InGaAl2Sb3As (space group Cm)
functional: mBEEF
remark: doubtful
mean electron mass: 0.15 electron masses